First-principles data

F-43m GaP(110)/C2/m Lu2Si2O7(110) stack by r2SCAN+rVV10 -> W_sep 0.58 J/m², closest atomic contact across the interface 2.09 angstrom, interfacial dipole energy 0.83 eV
P63/mmc Ti3Al(10-10)/C2/m Al2O3(100) stack by r2SCAN+rVV10 (remark: this method failed a lab check: work of separation) -> W_sep 1.42 J/m²
R-3m PtCoO2(0001) on R-3m Bi2Te2Se(0001) by r2SCAN+rVV10 (remark: this method failed a lab check: work of separation) -> W_sep 2.42 J/m²
P63/mmc MoTe2(0001) on R-3m UO2F2(0001) by r2SCAN+rVV10 -> W_sep 0.23 J/m², closest atomic contact across the interface 3.18 angstrom, interfacial dipole energy -1.81 eV